Calculated properties

berlinite (AlPO₄) was studied in PBE0@PBE, where its calculated lowest direct band-gap energy E_dir equals 8.695 eV.
Within PBEsol, Bi1 K1 O2 (R-3m, no. 166) (2.5 GPa) is found to have a calculated lowest direct band-gap energy E_dir of 1.661 eV.